First-principles data

Calculations on a neutral N vacancy (next to 2 Mo and 4 W) in WMo3N2 [P-4m2] (24-atom cell, from the pure elements) with PET-OMAD-S (machine-learned potential) yield an energy of formation of 0.7 eV. Calculations on neutral Si on the Ge site (Si_Ge) in monoclinic La6SiGe2Se3 [C2/m] (36-atom cell, μi = μi(pure element)) with DFT (r2SCAN) yield an energy of formation of 0.5 eV.